Calculated properties

[PET-OMat-S (machine-learned potential)] AsSiTa (P3112): formation energy = -0.2 eV/atom
[DFT-PBEsol] CN5O2Rb (Cc): formation energy = -0.3 eV/atom
[DFT (r2SCAN)] BaIrO6Si (P312): formation energy = -2.1 eV/atom
[DFT (LDA)] BaFeO6SbSr (F-43m) (remark: doubtful: it includes the strain energy of another functional's geometry): formation energy = -2.4 eV/atom
[DFT-PBEsol] O8Pb6Si (F-43m): formation energy = -1.5 eV/atom
[DFT (r2SCAN)] InAl4AsPSb3 (P1), P1 order with 80% unlike pairs: formation energy = -0.4 eV/atom
[DFT (r2SCAN)] N2NbV (Fdd2): formation energy = -1.3 eV/atom
[DFT-PBEsol] Cu2HgS2SeSiTe (P1): formation energy = -0.3 eV/atom
[DFT (LDA)] GaIn3Pt4 (I4/mmm) (remark: doubtful: it includes the strain energy of another functional's geometry): formation energy = -0.4 eV/atom
[hybrid DFT (HSE06)] HfPSbZr (P-6m2): formation energy = -1.2 eV/atom
[DFT (r2SCAN)] CuO4SnZn2 (Pmm2): formation energy = -1.2 eV/atom
[DFT (r2SCAN)] Ba2Pd2S3Se (C2): formation energy = -1.4 eV/atom
[DFT-PBEsol] AgGe4La2Ni (Amm2): formation energy = -0.7 eV/atom
[r2SCAN+rVV10] Al2Ga2NSb3 (P3m1) (remark: doubtful: it includes the strain energy of another functional's geometry): formation energy = 0.0 eV/atom
[hybrid DFT (HSE06)] Mg5OSe4 (Immm): formation energy = -1.5 eV/atom
[r2SCAN+rVV10] BiCuIn8Ni2 (P422): formation energy = 0.0 eV/atom
[PET-OMat-S (machine-learned potential)] Hf3PdSb2Zr3 (P-62m): formation energy = -0.6 eV/atom
[MACE-MPA-0 (machine-learned potential)] CoLa (Cmcm): formation energy = -0.1 eV/atom
[OFR2] PTa2 (Pnma): formation energy = -0.7 eV/atom
[DFT (LDA)] Nb3Ru (Pm-3n): formation energy = -0.2 eV/atom
[DFT-PBEsol] Ga2Ge2Te7 (C2/m): formation energy = 0.1 eV/atom
[hybrid DFT (HSE06)] Cl8Hg2K2Pd (C2/m) (remark: doubtful: it includes the strain energy of another functional's geometry): formation energy = -1.2 eV/atom
[BEEF-vdW] Co7Rh (Fm-3m): formation energy = 0.0 eV/atom
[hybrid DFT (HSE06)] AgLi2Sc (Fm-3m) (remark: doubtful: it includes the strain energy of another functional's geometry): formation energy = 0.1 eV/atom